Computed values

With DFT-r2SCAN, we obtain for O-site C with added H close to the a-SiO<sub>2</sub>/a-InGaZnO<sub>4</sub> interface (1.7 angstroms inside the InGaZnO<sub>4</sub> (amorphous) from interface 1) (remark: one site in one model; one charge is only metastable; the passivant doesn't stay bonded at the defect; includes a wider rearrangement of the stack; an unsure charge correction; the same calculation in HSE06 missed its lab check) a thermodynamic charge-state transition energy (+5/+4) measured from the valence band top of amorphous InGaZnO<sub>4</sub> of 3.28 eV.